At the HSE06+BSE level, AlN in F-43m (-1% uniaxial strain along [111]) shows a BSE refractive index at 589 nm of 2.260. Measurements on unstrained AlN (P63mc) find a refractive index of 2.15 (at 413.3 nm).
According to SOGGA11, Ba₃O₄Pt in I4/mmm, no. 139 has a calculated band-gap energy of 1.77 eV.